{"formula": "BeCrN2", "sg": "R3m", "case": "(10-11) surface, no spin", "xc": "r2SCAN", "remark": "may be polar", "γ_surf [J m-2]": 2.48}
{"formula": "AgZn2InSe4", "sg": "P63mc", "xc": "r²SCAN+rVV10", "volumetric mass density [g/cm³]": 6.18, "cohesive energy (E_coh) [eV/atom]": 3.13}
{"formula": "Ge₃Nb", "sg": "P4/mmm, no. 123", "xc": "r2SCAN", "net magnetic moment μ [Bohr magnetons per atom]": 0.00}
{"formula": "Zn2AuInO4", "sg": "P-6m2", "xc": "r2SCAN", "volumetric mass density [g/cm³]": 7.95, "decomposition energy (negative if stable) [meV atom⁻¹]": 11, "cohesive energy (E_coh) [eV/atom]": 3.92}
{"formula": "BeCoW", "sg": "Imma, no. 74", "case": "(001) surface plane", "xc": "r2SCAN", "work function Φ [eV]": 4.53}
{"formula": "Fe₇Ge", "sg": "Fm3̄m, no. 225", "case": "(110) surface plane", "xc": "r²SCAN+rVV10", "γ_surf [J m-2]": 2.48}
{"formula": "Al₂Cs₂LuNaO₄₆Si₁₄V₈", "sg": "P1, no. 1", "xc": "r²SCAN+U+rVV10", "atomic volume [Å³ per atom]": 17.5}
{"formula": "Ge₂N₅TiZr", "sg": "P2₁/m, no. 11", "xc": "r2SCAN", "volumetric mass density [g/cm³]": 5.54, "decomposition energy (negative if stable) [meV atom⁻¹]": 78, "cohesive energy (E_coh) [eV/atom]": 5.59, "total DOS at the Fermi energy [per eV per atom]": 0.13}
{"formula": "B₂C₆Mg", "sg": "F222, no. 22", "case": "(001) surface plane", "xc": "r2SCAN", "γ_surf [J m-2]": 0.89}
{"formula": "Mn4Ni", "sg": "I4/m", "xc": "r2SCAN", "volumetric mass density [g/cm³]": 6.72, "decomposition energy (negative if stable) [meV atom⁻¹]": 20, "cohesive energy (E_coh) [eV/atom]": 3.61, "total DOS at the Fermi energy [per eV per atom]": 0.65}
{"formula": "Al₂Ca₃F₁₂", "sg": "Ia3̄d, no. 230", "xc": "r2SCAN", "ΔH_f [eV/atom]": -4.01}
{"formula": "Ir₃NaNd₂O₁₁", "sg": "Pn3̄, no. 201", "case": "along: 1 0 0", "xc": "r2SCAN", "ideal tensile strength along ⟨100⟩ [GPa]": 20.9, "critical strain at the ideal tensile strength [%]": 18}
{"formula": "O₃STe₂", "sg": "P2₁, no. 4", "xc": "r²SCAN+rVV10", "atomic volume [Å³ per atom]": 19.1}
{"formula": "PtSi2As4", "sg": "P2/m", "xc": "r²SCAN+rVV10", "net magnetic moment μ [Bohr magnetons per atom]": 0.00}
{"formula": "Te₆Ti₅", "sg": "R3̄, no. 148", "xc": "r²SCAN+rVV10", "remark": "the magnetic order is undecided", "max. atomic moment [Bohr magnetons]": 1.10, "saturation magnetization [T]": 0.17, "absolute value of the spin polarization at E_F [%]": 11}
{"formula": "CMn₄", "sg": "Pm3̄m, no. 221", "xc": "r2SCAN", "B_0 [GPa]": 103}
{"formula": "B₂Li₂Se₅", "sg": "C2/c, no. 15", "xc": "HSE06", "calculated min. direct gap [eV]": 2.71, "calculated band-gap energy (incl. SOC) [eV]": 2.48}
{"formula": "HfO₆W₂", "sg": "P2₁/c, no. 14", "xc": "r2SCAN", "atomic volume [Å³ per atom]": 11.6}
{"formula": "Al₂CoGd", "sg": "Cmcm, no. 63", "xc": "r2SCAN", "B_0 [GPa]": 88}
{"formula": "BaO₅Sn₂", "sg": "P1̄, no. 2", "case": "spin-unpolarized", "xc": "r2SCAN", "atomic volume [Å³ per atom]": 14.6}
{"formula": "C1b MnNiSb", "case": "species: H2O O2", "xc": "r2SCAN", "exothermicity of the H₂O uptake reaction [eV per molecule]": 0.70, "first-step H₂O uptake by mass [%]": 7.7, "exothermicity of the O₂ uptake reaction [eV per molecule]": 6.38, "first-step O₂ uptake by mass [%]": 6.8}
{"formula": "Co6Si2B", "sg": "P-62m", "case": "(20-21) surface", "xc": "r2SCAN", "γ_surf [J m-2]": 2.35}
{"formula": "CuK₃Sb₂", "sg": "P2₁, no. 4", "xc": "HSE06", "calculated min. direct gap [eV]": 1.26, "calculated band-gap energy (incl. SOC) [eV]": 1.22}
{"formula": "Ru3Bi5", "sg": "Cmce", "xc": "r²SCAN+rVV10", "ΔH_f [eV/atom]": 0.06}